orthorhombic Pt2Si2Y3 [Cmcm, No. 63] by r2SCAN meta-GGA => wavelength (dip in reflectance) 400 nm, reflectance (dip in reflectance) 33 %
monoclinic BiSi2Te3Y6 [C2/m, No. 12] by r2SCAN+rVV10 => elastic constant (C46) -7.7 GPa
C11H15ClN2O3S [P-1] by r2SCAN+rVV10 shifted to the HSE06 gap => refractive index at 589 nm (at 35° from b) 1.59, refractive index at 589 nm (at 48° from a) 1.80, refractive index at 589 nm (at 43° from a) 1.89
tetragonal AlCScZr2 [P4/mmm, No. 123] by r2SCAN meta-GGA => unscreened plasma energy of free electrons 3.77 eV, least unscreened plasma energy over polarisations 3.68 eV, lowest plasmon 15.79 eV, sunlight absorbed by an opaque piece 52 %, daylight through a 10 nm film 18 %, width of hyperbolic range 0.00 eV
YFeCo [Imma] by r2SCAN meta-GGA => permittivity at 633 nm (ε1) -2.8, permittivity at 633 nm (ε2) 24
Sr2Au7Sb [P-4m2], 121Sb Mössbauer spectrum by r2SCAN meta-GGA => isomer shift against InSb (Sb) -1.23 mm/s, quadrupole coupling (Sb) 6.64 mm/s, field gradient Vzz (Sb) -15.1 ×10²¹ V/m², field gradient's asymmetry (Sb) 0.00
SrRh5P2 [Immm] by r2SCAN meta-GGA => calculated band gap 0.00 eV
V3AlN [Cmcm] by r2SCAN meta-GGA => electrons per atom (filled shells, V 3d) 3.8, band centre from the Fermi level (filled shells, V 3d) -2.13 eV, electrons per atom (filled shells, Al 3p) 2.5, band centre from the Fermi level (filled shells, Al 3p) -3.04 eV, electrons per atom (filled shells, N 2p) 4.1, band centre from the Fermi level (filled shells, N 2p) -6.35 eV
ScZr2Ti2 [P4/mbm] by r2SCAN meta-GGA => formation energy 0.08 eV per atom
hexagonal BaSe3Ta [P6_3/mmc, No. 194] by r2SCAN+rVV10 => mean Bader charge (Ba) 1.52 e, mean Bader charge (Ta) 1.70 e, mean Bader charge (Se) -1.07 e
orthorhombic Ag14GaSn [Amm2, No. 38] by r2SCAN meta-GGA => electrons per atom (filled shells, Sn 5s) 1.6, band centre from the Fermi level (filled shells, Sn 5s) -7.53 eV, electrons per atom (filled shells, Sn 5p) 3.0, band centre from the Fermi level (filled shells, Sn 5p) -3.74 eV
Rb2K2PuO6 [C2/m] by r2SCAN meta-GGA => energy above hull 103 meV/atom, cohesive energy 4.11 eV/atom, density 4.40 g/cm³, formation energy with spin-orbit coupling -2.050 eV/atom